Q: What does r2SCAN+D3(BJ) give for Sn₃GeS₂Se₆ (P3m1) (+2.4% [11̄00] uniaxial strain, lateral dimensions fixed)?
A: The lowest optical phonon at the zone centre (negative if imaginary) is 14.69 cm⁻¹.

Task: estimate the LDA result for hexagonal Sb₂Te ((0001) in-plane biaxial strain of +3%).
Answer: lowest optical phonon at the zone centre (negative if imaginary) 35.15 cm⁻¹

Q: What does PBEsol give for wurtzite indium antimonide ([11̄00], [0001] shear strain component = +5.4%)?
A: The lowest optical phonon at the zone centre (negative if imaginary) is 27.39 cm⁻¹.

Q: What does r²SCAN give for ordered Si₀.₅Ge₀.₁Sn₀.₄ (I4̄m2) (at 4 GPa)?
A: The lowest optical phonon at the zone centre (negative if imaginary) is 57.69 cm⁻¹.

Q: What does PET-OMat-S (machine-learned potential) give for W₂TaCN₂ (C2) (at 5 GPa)?
A: The lowest optical phonon at the zone centre (negative if imaginary) is 199.7 cm⁻¹.

Task: estimate the PBEsol result for ZrTiAs2 (P-3m1).
Answer: lowest optical phonon at the zone centre (negative if imaginary) 72.64 cm⁻¹

Task: estimate the PET-OMat-S (machine-learned potential) result for IrPt₅Si₃ (Amm2).
Answer: lowest optical phonon at the zone centre (negative if imaginary) 43.52 cm⁻¹

Q: What does PBEsol give for 15R-zinc sulfide (R3m) ((0001) in-plane biaxial strain of +1.6%)?
A: The lowest optical phonon at the zone centre (negative if imaginary) is 48.63 cm⁻¹, the mean electronic relative permittivity is 6.044, the long-wavelength refractive index (mean over directions) is 2.458 and the birefringence (extraordinary less ordinary index) is -0.004.
Measurements on unstrained ZnS (phase not stated) find an electronic permittivity of 5.13 (single crystal, square of refractive index extrapolated to long wavelength, prism refraction). Measurements on unstrained ZnS (wurtzite, P63mc) find a size of the birefringence of 0.004 (single crystal, at 1400 nm). Measurements on unstrained ZnS (zincblende, F-43m) find a refractive index of 2.26 (at 3000 nm).

Q: What does HSE06 give for Cd₂MgTe₃ (Cmc2₁) (cell parameters taken from MgHg₂Te₃)?
A: The lowest optical phonon at the zone centre (negative if imaginary) is 32.71 cm⁻¹.

Q: What does HSE06+D3 give for SiH3I (Pmn21) (at 1.5 GPa)?
A: The lowest optical phonon at the zone centre (negative if imaginary) is 42.08 cm⁻¹.

Q: What does SevenNet-l3i5 (machine-learned potential) give for La₂CdSiO₆ (R3̄)?
A: The lowest optical phonon at the zone centre (negative if imaginary) is 103.8 cm⁻¹.

Task: estimate the r²SCAN result for Rh₄Eu₂AsP₃ (Amm2).
Answer: lowest optical phonon at the zone centre (negative if imaginary) 96.89 cm⁻¹

Q: What does r²SCAN give for Ga₄HgP₄Se (R3m) ((0001) in-plane biaxial strain of -0.75%)?
A: The lowest optical phonon at the zone centre (negative if imaginary) is 23.15 cm⁻¹.

Task: estimate the PET-OMat-S (machine-learned potential) result for BiPbAu (P3m1) (cell parameters taken from AuSnBi).
Answer: lowest optical phonon at the zone centre (negative if imaginary) 75.87 cm⁻¹

Q: What does PBEsol give for magnesium hafnate (C2/m)?
A: The lowest optical phonon at the zone centre (negative if imaginary) is 64.83 cm⁻¹, the mean electronic relative permittivity is 3.921 and the long-wavelength refractive index (mean over directions) is 1.980.

Q: What does PBEsol give for Zn₅SSe₃Te (R3m)?
A: The lowest optical phonon at the zone centre (negative if imaginary) is 33.52 cm⁻¹.